When a Zn atom (bonded to 4 O at 1.89 to 2.08 Å and 1 F at 2.18 Å; bonded to the added F; 6.6 Å into the amorphous InGaZnO4 from the interface) at Sn on Ga's site with added F (charge 0; 5.0 Å into the amorphous InGaZnO4 from the interface) in a stack of a-SiO2-coated a-InGaZnO4 (model structure 2) is calculated with HSE06 (remark: one small model of the interface), the q_IAO(Zn) in the ground state is 1.53 e.
We ran HSE06 on a Zn atom (bonded to 3 O at 1.91 to 2.11 Å and 1 S at 2.27 Å; bonded to the added S; 1.7 Å into the amorphous InGaZnO4 from the interface) at an O vacancy with added S (charge 0; 2.6 Å into the amorphous InGaZnO4 from the interface) in a stack of amorphous Al2O3 on amorphous InGaZnO4 (remark: one small model of the interface) and found that its q_IAO(Zn) in the ground state is 1.48 e.
When a Zn atom (bonded to 4 O at 1.90 to 2.02 Å; 3.4 Å from the defect's centre; 1.9 Å into the amorphous In3GaZn2O8 from the interface) at an O vacancy with added 2 H (charge +4; 2.3 Å into the amorphous In3GaZn2O8 from the interface) in a stack of amorphous Al2O3 film on amorphous In3GaZn2O8 is calculated with HSE06 (remark: one small model of the interface; includes a wider rearrangement of the stack; an unsure alignment; the passivant doesn't stay bonded at the defect; the defect has rebonded away from its first site), the q_IAO(Zn) in the ground state is 1.52 e.